Calculated properties

We ran ωB97M-V//r2SCAN+rVV10 on the reaction Zr* + 4 HCOOH(g) → Zr vacancy holding 4 H + Zr(HCOO)4(g) at a top Zr atom (originally bonded to 6 O) on uncovered monoclinic ZrO₂ (1̄11) (1.33 nm² cell) (remark: r2SCAN+rVV10 missed its lab check on which materials etch) and found that its overall ΔE per removed atom is -1.59 eV.